Crystal & Space group & System & Functional & Remark & Result \\
\hline
TaAs & I41md & free-standing 1.17 nm thick (001) film, 8 atomic layers, unlike faces with the top one Ta-terminated, with 8.4 O atoms/nm² adsorbed in an ordered layer on the top face & r2SCAN meta-GGA & - & optimized spacing between layers 1 and 2, counted from the top surface 1.205 Å; optimized spacing between layers 2 and 3, counted from the top surface 1.904 Å; optimized spacing between layers 3 and 4, counted from the top surface 0.999 Å \\
splitting of Si(OH)3–CH3 (a cluster mimicking low-k organosilica) at the Si–C bond by F⁻ in water & - & 1 additional explicit water molecule(s), etchant 1 mol/L, associative pathway & DLPNO-CCSD(T)/CBS//B3LYP-D4 plus ωB97M-V/SMD solvation & this method missed its lab check; the change with temperature is unreliable; B3LYP-D4 and ωB97M-V disagree, so the saddle may be misplaced; with so few waters the barrier may be far off & log₁₀(k_TST/s⁻¹) per bond (80 °C, [etchant] = 1 M) -7.0 \\
zinc-blende ZnS & F-43m & Sb on Zn's site & G0W0 from r²SCAN + r²SCAN relaxation energies & the host's gap may be too narrow; not converged with the cell's size; not checked against measurements & (+1/+2) thermodynamic transition level above the valence band edge 0.72 eV; (0/+1) thermodynamic transition level above the valence band edge 2.47 eV; acceptor ionization energy (−1/0) 3.24 eV \\
tetragonal rutile tin(IV) oxide & - & H-Zn pair (H_i–Zn_Sn), charge 0, spin 1/2, about C1 symmetry, nucleus: Sn with 6 O at 2.01 to 2.15 Å, 2.15 Å from the atom with the most spin & PBEsol on HSE06 geometries & - & Voronoi atomic spin population ρ -0.006 electrons \\